Calculated properties

DFT-LDA predicts that ZrWO₅ (space group I4mm, No. 107) has a computed direct band gap of 1.327 eV.